Computed values

crystal	symmetry	system	method	remark	result
Cd₇ZnTe₈	F-43m	Cd self-interstitial	r²SCAN+rVV10 with HSE06 band edges	further charges may be stable	ZPL energy for hole capture by the 0 charge state 1.14 eV; Franck–Condon shift for hole capture at charge 0 0.28 eV; average phonon energy for hole capture in charge state 0 16 meV; lower bound on the HR factor for hole capture at charge 0 17.1; classical hole capture barrier (q = 0) 0.66 eV; photoluminescence peak energy for radiative recombination of a valence-band hole with the defect in charge state 0 0.86 eV
Rb₄ThMo₄O₁₆	C2/c	Rb on the Th site	r²SCAN with HSE06 band edges	-	zero-phonon line for electron capture in charge state -2 2.87 eV; lattice reorganization energy λ (e⁻ capture, initial q = -2) 1.32 eV; mean phonon energy Eph for capture of an electron by the -2 charge state 65 meV; classical energy barrier to non-radiative electron capture by the defect in charge state -2 0.45 eV; peak emission energy Eem for electron capture at charge -2 (if radiative) 1.55 eV; PL FWHM (300 K, electron capture, initial charge -2) 0.75 eV
LiTaO₂	P6₃/mmc	O vacancy defect	r²SCAN with HSE06 band edges	-	ZPL energy for hole capture by the -1 charge state 1.98 eV; Franck–Condon shift for hole capture at charge -1 0.39 eV; average phonon energy for hole capture in charge state -1 64 meV; lower bound on the HR factor for hole capture at charge -1 6.1; classical hole capture barrier (q = -1) 1.61 eV; photoluminescence peak energy for radiative recombination of a valence-band hole with the defect in charge state -1 1.59 eV
Ba₂Hf₃O₈	C2/m	Ba vacancy defect	r²SCAN with HSE06 band edges	-	zero-phonon line for electron capture in charge state -1 4.16 eV; lattice reorganization energy λ (e⁻ capture, initial q = -1) 1.50 eV; mean phonon energy Eph for capture of an electron by the -1 charge state 49 meV; Huang–Rhys factor (lower bound) for electron capture in the -1 charge state 30.8; classical energy barrier to non-radiative electron capture by the defect in charge state -1 1.17 eV; peak emission energy Eem for electron capture at charge -1 (if radiative) 2.65 eV